Simulation summary

BeGaBO4 in No. 146 was studied in a learned potential, quasi-harmonic to first order, on a structure that the potential relaxed and DFT didn't, where its axial thermal expansivity (1/c)(dc/dT) at 300 K from an ML potential equals 2.7 ×10⁻⁶ K⁻¹.

Mg3NbNi8Ga3Ge in No. 221 was studied in a learned potential, quasi-harmonic to first order, on a structure that the potential relaxed and DFT didn't, where its axial thermal expansivity (1/c)(dc/dT) at 300 K from an ML potential equals 15.2 ×10⁻⁶ K⁻¹.

Within a learned potential, quasi-harmonic to first order, on a structure that the potential relaxed and DFT didn't, yttrium gallium oxide (YGaO3) in No. 185 is found to have an axial thermal expansivity (1/c)(dc/dT) at 300 K from an ML potential of -1.0 ×10⁻⁶ K⁻¹.

Within a learned potential, quasi-harmonic to first order, on a structure that the potential relaxed and DFT didn't, intermetallic CuSn in No. 194 is found to have an axial thermal expansivity (1/c)(dc/dT) at 300 K from an ML potential of 15.0 ×10⁻⁶ K⁻¹.

Within a learned potential, quasi-harmonic to first order, on a structure that the potential relaxed and DFT didn't, scandium gallium sulfide (Sc2GaS4) in No. 166 is found to have an axial thermal expansivity (1/c)(dc/dT) at 300 K from an ML potential of 5.6 ×10⁻⁶ K⁻¹.

Within a learned potential, quasi-harmonic to first order, on a structure that the potential relaxed and DFT didn't, ordered MgBe4Se3.5S1.5 in No. 115 is found to have an axial thermal expansivity (1/c)(dc/dT) at 300 K from an ML potential of 6.1 ×10⁻⁶ K⁻¹.

intermetallic CoPdAl2 in No. 225 was studied in a learned potential, quasi-harmonic to first order, on a structure that the potential relaxed and DFT didn't, where its axial thermal expansivity (1/c)(dc/dT) at 300 K from an ML potential equals 11.6 ×10⁻⁶ K⁻¹.

cesium calcium mercury fluoride (Cs2CaHgF6) in No. 225 was studied in a learned potential, quasi-harmonic to first order, on a structure that the potential relaxed and DFT didn't, where its axial thermal expansivity (1/c)(dc/dT) at 300 K from an ML potential equals 13.2 ×10⁻⁶ K⁻¹.

YPtSbO6 in No. 149 was studied in a learned potential, quasi-harmonic to first order, on a structure that the potential relaxed and DFT didn't, where its axial thermal expansivity (1/c)(dc/dT) at 300 K from an ML potential equals 5.3 ×10⁻⁶ K⁻¹.

Within a learned potential, quasi-harmonic to first order, on a structure that the potential relaxed and DFT didn't, PON in P41 is found to have an axial thermal expansivity (1/c)(dc/dT) at 300 K from an ML potential of 8.7 ×10⁻⁶ K⁻¹.

Within a learned potential, quasi-harmonic to first order, on a structure that the potential relaxed and DFT didn't, MgMnNi4SnGe in No. 216 is found to have an axial thermal expansivity (1/c)(dc/dT) at 300 K from an ML potential of 16.4 ×10⁻⁶ K⁻¹.